First-principles data

HSE06 gives Si6GeSn5 in P3m1 (-2% biaxial strain in the (0001) plane) a calculated band gap of 0.20 eV.